Calculated properties

| compound | theory | remark | thermochemical threshold at 0 K [eV] |
|---|---|---|---|
| H⁻ production by DEA to gas-phase Ti(O)H with TiO as the neutral fragment | CCSD(T)//ωB97X-D3(BJ) | not checked against measurements; some of this molecule's thresholds have a large triples correction | 1.82 |